- Hf5TiC3N3 (P3m1, trigonal), neutral N vacancy defect (site 1 of 3), 36-atom cell, from the pure elements: mBEEF (remark: doubtful: it includes the strain energy of another functional's geometry) defect formation enthalpy ΔH_f 2.75 eV
- Ti7VC2N6 (P1), neutral Ti vacancy (site 7 of 7), 32-atom cell, from the pure elements: PET-OMat-S (machine-learned potential) defect formation enthalpy ΔH_f 4.91 eV